Computed values

Calculations on ordered Zr<sub>0.5</sub>Ti<sub>0.5</sub>O<sub>2</sub> [P2/c, no. 13] (under biaxial strain of -1% in the (010) plane) with GGA-PBEsol yield a strain energy per atom of 1.603 meV atom⁻¹ and a ⟨σ<sub>∥</sub>⟩ (tension positive) of -1.860 GPa.